When interstitial H near the interface of SiO2 on Si0.75Ge0.25(110) strained to Si (2.2 Å into the Si0.75Ge0.25 from interface 1, bonded to 2 Si at charge +1, bonded to 1 Si at charge -1) is calculated with HSE06 hybrid DFT (remark: one site in one model; shallow levels aren't counted), the preferred charge state in the p-type limit (Fermi level at the Si0.75Ge0.25 VBM) is 1 e and the stable charge state at the CBM of Si0.75Ge0.25 is -1 e.
When B substituting for Si near the interface of HfO2/SiO2 on Si0.75Ge0.25(001) pseudomorphically strained to Si (0.0 Å into the Si0.75Ge0.25 from interface 1, the upper (001) face of Si0.75Ge0.25 against SiO2) is calculated with HISS (remark: one site in one model; shallow levels aren't counted), the preferred charge state in the p-type limit (Fermi level at the Si0.75Ge0.25 VBM) is 0.00 e and the stable charge state at the CBM of Si0.75Ge0.25 is -1 e.
We ran r2SCAN meta-GGA on a Si vacancy with added 3 H near the interface of pseudomorphic Si0.75Ge0.25 on Si(001) (3.4 Å into the Si0.75Ge0.25 from interface 1) (remark: one site in one model; shallow levels aren't counted) and found that its preferred charge state in the p-type limit (Fermi level at the Si0.75Ge0.25 VBM) is 0.00 e and its stable charge state at the CBM of Si0.75Ge0.25 is -1 e.